Q: What does PET-OMAD-S (machine-learned potential) give for Cu4 O4 S1 Se3 Y4 (P4mm)?
A: The lowest optical phonon at the zone centre (negative if imaginary) is 55.73 cm⁻¹.

Task: estimate the HSE06 result for YNi2Ga4 (I4/mmm).
Answer: lowest optical phonon at the zone centre (negative if imaginary) 17.89 cm⁻¹

Q: What does PBEsol give for PtCu₂Al intermetallic (F4̄3m)?
A: The lowest optical phonon at the zone centre (negative if imaginary) is 130.6 cm⁻¹.

Q: What does PBEsol give for Sr₆SnO₈ (strontium tin oxide) (Fm3̄m)?
A: The lowest optical phonon at the zone centre (negative if imaginary) is 71.43 cm⁻¹, the mean electronic relative permittivity is 3.647, the long-wavelength refractive index (mean over directions) is 1.910 and the birefringence (extraordinary less ordinary index) is 0.000.

Q: What does PBEsol give for Cu₂Al₃ intermetallic (P3̄m1)?
A: The lowest optical phonon at the zone centre (negative if imaginary) is 126.1 cm⁻¹.

Task: estimate the PBEsol result for W₂Co₃Al intermetallic (Cmmm) (under biaxial strain of -2.4% in the (001) plane).
Answer: lowest optical phonon at the zone centre (negative if imaginary) 66.70 cm⁻¹

Task: estimate the rVV10 result for Se2 Ta1 Te2 W1 (P3m1) (+1% biaxial (0001) strain at constant perpendicular cell length).
Answer: lowest optical phonon at the zone centre (negative if imaginary) 17.26 cm⁻¹

Q: What does PBEsol give for CuAu (P6/mmm)?
A: The lowest optical phonon at the zone centre (negative if imaginary) is -49.73 cm⁻¹.